DFT results

compound, system, functional, remark, result
thermal ALD cycle ScCl3 → purge → Al(C2H5)3 → purge for Al3Sc on the Al/Sc-terminated (111) surface of Al3Sc, "doses: 10 Pa for 2 s then 100 Pa for 10 s, with 5 s purges", a mean-field microkinetic model on rev-vdW-DF2 (worse than guessing on published processes), "this model missed its lab check; the cycles deposit an excess of the co-reactant's metal, with solid C favoured; the co-reactant alone keeps depositing its own metal", net Al growth per cycle (400 °C) 8.8 atoms/nm²; net Sc growth per cycle (400 °C) 0.00 atoms/nm²
"thermal ALD of RuAl on Al-terminated RuAl(100) from RuH2(PF3)4, then Al(C2H5)3", "doses: 10 Pa for 2 s then 100 Pa for 10 s, with 5 s purges", a mean-field microkinetic model on r²SCAN+rVV10//rev-vdW-DF2 (worse than guessing on published processes), "this model missed its lab check; growth from the precursor alone may be false; the cycles deposit an excess of the co-reactant's metal, with solid AlP favoured; the co-reactant alone keeps depositing its own metal; the precursor alone deposits more if its residues can form a compound", net Al growth per cycle (400 °C) 38 atoms/nm²; net Ru growth per cycle (400 °C) 0.028 atoms/nm²
"thermal ALD of NiAl on Al/Ni-terminated NiAl(110) from Ni(EtCp)2, then AlH3(N(CH3)3)", "doses: 10 Pa for 2 s then 100 Pa for 10 s, with 5 s purges", a mean-field microkinetic model on rev-vdW-DF2 (worse than guessing on published processes), "this model missed its lab check; growth from the precursor alone may be false; the model has no sink for the precursor's carbon, so any that stays limits growth; the cycles deposit an excess of the co-reactant's metal, with solid Al4C3 favoured; the co-reactant alone keeps depositing its own metal", net Al growth per cycle (100 °C) 1.4e+06 atoms/nm²; net Ni growth per cycle (100 °C) 0.00 atoms/nm²; net Al growth per cycle (200 °C) 1.3e+07 atoms/nm²; net Ni growth per cycle (200 °C) 0.11 atoms/nm²
"thermal ALD of CoAl on Al/Co-terminated CoAl(110) from Co(acac)2, then AlH3(N(CH3)3)", "doses: 10 Pa for 2 s then 100 Pa for 10 s, with 5 s purges, acac: acetylacetonate", a mean-field microkinetic model on optB88-vdW//rev-vdW-DF2 (worse than guessing on published processes), "this model missed its lab check; the model has no sink for the precursor's carbon, so any that stays limits growth; the cycles deposit an excess of the co-reactant's metal, with solid Al2O3 favoured; the co-reactant alone keeps depositing its own metal", net Al growth per cycle (100 °C) 1.4e+06 atoms/nm²; net Co growth per cycle (100 °C) 0.00 atoms/nm²; net Al growth per cycle (200 °C) 220000 atoms/nm²; net Co growth per cycle (200 °C) 0.00 atoms/nm²; net Al growth per cycle (300 °C) 5.8e+06 atoms/nm²; net Co growth per cycle (300 °C) 0.0098 atoms/nm²
"thermal ALD of Al3Ti on Al-terminated Al3Ti(110) from TiCpCl3, then Al(CH3)3", "doses: 10 Pa for 2 s then 100 Pa for 10 s, with 5 s purges", a mean-field microkinetic model on r²SCAN+rVV10//rev-vdW-DF2 (worse than guessing on published processes), "this model missed its lab check; the model has no sink for the precursor's carbon, so any that stays limits growth; saturation is unsure, as dense layers rebuild the surface; the cycles deposit an excess of the co-reactant's metal, with solid C favoured; the co-reactant alone keeps depositing its own metal", net Al growth per cycle (400 °C) 57 atoms/nm²; net Ti growth per cycle (400 °C) 0.045 atoms/nm²
"thermal ALD of CuAl2 on Al-terminated θ-CuAl2(001) from [CuCl]3, then Al(CH3)3, then H2", "doses: 10 Pa for 2 s then 100 Pa for 10 s then 100 Pa for 10 s, with 5 s purges", a mean-field microkinetic model on r²SCAN+rVV10//rev-vdW-DF2 (worse than guessing on published processes), "this model missed its lab check; growth from the precursor alone may be false; saturation is unsure, as dense layers rebuild the surface; self-limited growth, off the film's composition, with solid C favoured; may be a numerical spike", net Al growth per cycle (200 °C) 0.15 atoms/nm²; net Cu growth per cycle (200 °C) 2.6 atoms/nm²
thermal ALD cycle Ir(CH2CHCH2)(CO)3 → purge → Al(CH3)3 → purge for IrAl on the Al/Ir-terminated (110) surface of IrAl, "doses: 10 Pa for 2 s then 100 Pa for 10 s, with 5 s purges", a mean-field microkinetic model on RPBE//rev-vdW-DF2 (worse than guessing on published processes), "this model missed its lab check; growth from the precursor alone may be false; the model has no sink for the precursor's carbon, so any that stays limits growth; no growth of IrAl, with solid C favoured; that may be false, as this functional puts deposition too far uphill; not yet steady", net Al growth per cycle (400 °C) 0.0076 atoms/nm²; net Ir growth per cycle (400 °C) 0.00 atoms/nm²
"thermal ALD of TiAl on Al-terminated γ-TiAl(110) from Ti(CH3CH(CH3)O)4, then Al(CH3)3", "doses: 10 Pa for 2 s then 100 Pa for 10 s, with 5 s purges", a mean-field microkinetic model on RPBE//rev-vdW-DF2 (worse than guessing on published processes), "this model missed its lab check; the model has no sink for the precursor's carbon, so any that stays limits growth; saturation is unsure, as dense layers rebuild the surface; no growth of TiAl, with solid C favoured; that may be false, as this functional puts deposition too far uphill; the co-reactant alone keeps depositing its own metal; not yet steady", net Al growth per cycle (300 °C) 0.33 atoms/nm²; net Ti growth per cycle (300 °C) 0.00 atoms/nm²
Rh(acac)(CO)2/Al(CH3)3/H2 thermal ALD process for RhAl on Al/Rh-terminated RhAl(110), "doses: 10 Pa for 2 s then 100 Pa for 10 s then 100 Pa for 10 s, with 5 s purges, acac: acetylacetonate", a mean-field microkinetic model on r²SCAN+rVV10//rev-vdW-DF2 (worse than guessing on published processes), "this model missed its lab check; the model has no sink for the precursor's carbon, so any that stays limits growth; saturation is unsure, as dense layers rebuild the surface; no growth of RhAl, with solid Al2O3 favoured; that may be false, as this functional puts deposition too far uphill; not yet steady", net Al growth per cycle (100 °C) 0.00 atoms/nm²; net Rh growth per cycle (100 °C) 0.0062 atoms/nm²
"thermal ALD of Al3Ta on Al-terminated Al3Ta(110) from TaCp(CO)4, then Al(CH3)2Cl, then H2", "doses: 10 Pa for 2 s then 100 Pa for 10 s then 100 Pa for 10 s, with 5 s purges", a mean-field microkinetic model on rev-vdW-DF2 (worse than guessing on published processes), "this model missed its lab check; the model has no sink for the precursor's carbon, so any that stays limits growth; no growth of Al3Ta, with solid TaC favoured; that may be false, as this functional puts deposition too far uphill", net Al growth per cycle (400 °C) 0.00 atoms/nm²; net Ta growth per cycle (400 °C) 0.00 atoms/nm²